First-principles data

compound, functional, DFT bandgap difference (rutile-type minus original structure) [eV], volume change on transformation to the rutile structure [%]
antifluorite dirhodium phosphide, the relaxation of a second structure type (r2SCAN), 0.00, 11.7